Simulation summary

We ran DFT (r2SCAN) on TiTa2Si2C5 (P3m1, No. 156) (remark: without LO-TO splitting) and found that its highest zone-center phonon is 797 cm⁻¹. When Cu2Ga3 (P-3m1) is calculated with DFT (r2SCAN) (remark: without LO-TO splitting), the highest zone-center phonon is 232 cm⁻¹. We ran DFT (PBEsol) on SrIrCuZn (R3m) (remark: without LO-TO splitting) and found that its highest zone-center phonon is 245 cm⁻¹. We ran hybrid DFT (HSE06) on BaAsF (Cmcm) (remark: without LO-TO splitting) and found that its highest zone-center phonon is 248 cm⁻¹.